Computed values

- PdVO4 (space group I41md), (100) surface: r2SCAN ionization energy 6.65 eV
- orthorhombic Sc3CrC4 (space group Immm): r2SCAN+rVV10 total magnetic moment per atom 0.00 Bohr magnetons per atom